Calculations on Hf3Te in P4/nmm, #129 with r2SCAN+rVV10 yield a calculated energy band gap of 0.00 eV.
With r2SCAN, we obtain for YPdAg in Pmma a cell volume per atom of 21.4 A^3/atom.